transition-state theory on optB88-vdW//r2SCAN+rVV10 run on W(110) (clean surface), reaction MoCp2H2 → MoC10H10* + H* + H* (in which further bonds part too; MoCp2H2 = bis(cyclopentadienyl)dihydridomolybdenum), cell footprint 1.13 nm², gas pressure set to 10 Pa (remark: r2SCAN+rVV10 missed its lab check on sticking probabilities; assumes that the H is carried off; no saddle was found; other bonds change too; the adsorbed molecule has a nearly broken bond; the path is probably at a poor site; with estimated vibrations) finished: log10 of net reaction events per site per second at 150 °C, disregarding competing reactions = 2.7, log10 of net reaction events per site per second at 250 °C, disregarding competing reactions = 4.1, log10 of net reaction events per site per second at 350 °C, disregarding competing reactions = 4.1, log10 of net reaction events per site per second at 450 °C, disregarding competing reactions = 4.1
r2SCAN on r2SCAN+rVV10 geometries run on slab model of the cubic HfO₂ (110) surface (Fm-3m, free-standing, 8 cation layers), H₂O adsorbed on both faces, 2 per 36 Å² on each (remark: not checked against measurements; the film left that phase as it relaxed, and what it became depends on the search; sensitive to the arrangement of H) finished: absolute value of the vacuum-level discontinuity across the film = 0.01 eV
HSE06 ΔSCF on r2SCAN+rVV10 geometries run on Si(111) surface with each outermost Si atom capped by one Cl atom, Al atom (in C2H6Al; bonded to 2 C, and to Cl of the surface) of reacted AlMe3 (split into C2H6AlCl (with Cl from the slab, with no bond to the surface) and CH3 (on Si)), adsorbate coverage of 0.87 per nm² (remark: its lab check passed, but had no case like this; its calibration, in a metal, may not carry over; other products may be lower) finished: E_B(Al 2p3/2) (adsorbate-free surface E_vac = 0, calibrated to one experimental line) = 79.27 eV
harmonic transition-state theory on rev-vdW-DF2 run on the reaction cyclo[CCCHCHCHCH]* → CCHCHCHCHC* on Ru(10-11) (remark: this method missed its lab check on barriers) finished: log10 of the forward rate coefficient in s⁻¹ at 200 °C = 0.5, log10 of the forward rate coefficient in s⁻¹ at 300 °C = 2.8, log10 of the forward rate coefficient in s⁻¹ at 400 °C = 4.4, 300 °C reverse rate constant, log10(k/s⁻¹) = -3.6